Simulation summary

monoclinic ordered AlSb0.6As0.4 in C2, #5 | GGA-PBEsol | cell volume per atom: 27 Å³ per atom
trigonal W5Ta4 in P-3m1, #164 | MS-B86bl | cell volume per atom: 16 Å³ per atom